r2SCAN on HSE06 geometries run on theta-Al₂O₃, complex of Ga incorporated on the Al sublattice and the Al vacancy, charge -2, spin 1/2, on the Al site with 4 O at a mean 1.77 Å and the Al site with 4 O at a mean 1.77 Å, about C1 symmetry, nucleus: O with 2 Al at 1.89 to 1.90 Å, with the most spin finished: electric quadrupole interaction constant eQV_zz/h of O-17 = -14.8 MHz, net spin within the atom's Voronoi cell = 0.859 electrons